According to DFT-HSE06, Pd substituting for Pt in MgIrPtZn (F-43m) (1 in 8) has a density of states within about 0.4 eV of the Fermi level of 0.236 states/eV per atom.
At the r2SCAN+D3(BJ) level, bromine incorporated on the selenium sublattice (Br_Se) (site 1 of 7) in Pt4SSe7 (No. 156) (1/21 substitution) shows a lattice constant a of 3.711 Å, a lattice constant c of 20.93 Å, a mean distance from the doped site to its 3 nearest neighbours of 2.652 Å and a change in volume per atom of 0.279 %.
At the DFT-HSE06 level, C14 Laves phase LuRe2(10-10) surface (slab thickness = 9.2 Å) shows a calculated band gap of 0.00 eV.
According to HSE12s, the (010) surface of BaMg5Pt2 (Immm) (4.1 Å film) (remark: doubtful: it includes the strain energy of another functional's geometry) has a surface energy of 0.76 J/m².
According to DFT-r2SCAN, CaNi2Ga2(100) surface (No. 129) (slab thickness = 6.2 Å) has a surface energy of 1.22 J/m².
According to DFT (LDA), La2Zn5Al3 (No. 115) has a density of states within about 0.4 eV of the Fermi level of 0.443 states/eV per atom.
At the DFT-PBEsol level, K2TlBr3 (No. 71) shows a volume of 35.2 Å³ per atom.
According to DFT-r2SCAN, Rb2NaIrBr6(10-10) surface (No. 164) (slab thickness = 12.7 Å) has a calculated band gap of 2.15 eV.
According to DFT-HSE06, gold incorporated on the platinum sublattice (Au_Pt) in Mg2LaPt2 (No. 139) (1/10 substitution) has a substitution energy of 0.84 eV.
According to DFT-HSE06, a neutral vacancy on the cadmium sublattice (V_Cd) (site 2 of 3) in Cd5STe4 (No. 119) (supercell of 30 atoms) (remark: doubtful: the run may have ended in a false, metastable or unconverged electronic or spin state) has a calculated widest gap near the Fermi level of 1.407 eV and a calculated gap between filled and empty levels of 0.000 eV.
At the SG4 level, a neutral vacancy on the tungsten sublattice (V_W) in NbWS4 (No. 1) (supercell of 36 atoms) shows a density of states within about 0.4 eV of the Fermi level of 0.524 states/eV per atom.
According to PET-OMAD-S (machine-learned potential), Ca2Ag (No. 62) has a lowest optical phonon at the zone centre (negative if imaginary) of 30.60 cm⁻¹.
According to SevenNet-0 (machine-learned potential), Ga3N2P(11-20) surface (No. 156) (slab thickness = 5.1 Å) has a surface energy of 0.53 J/m².
According to DFT-r2SCAN, KCuTe (No. 187) has an energy of formation of -0.70 eV per atom.
According to DFT-HSE06, a neutral Br vacancy (next to 1 I) in KIBr6 (P-1) (24-atom cell, from the pure elements) (remark: doubtful: it includes the strain energy of another functional's geometry) has a defect formation energy of 0.74 eV.
At the DFT-HSE06 level, neutral antisite molybdenum on the tungsten sublattice (Mo_W) in WMo7 (No. 123) (supercell size: 32 atoms, chemical potential limit: W-rich) (remark: doubtful: it includes the strain energy of another functional's geometry) shows a defect formation energy of 0.04 eV.